DFT results

DFT-r2SCAN predicts that Tm2AlSi2 (space group Immm) has a nearest neighbours (Si–Si) of 2.38 Å, a nearest neighbours (Al–Si) of 2.59 Å and a nearest neighbours (Tm–Si) of 2.95 Å.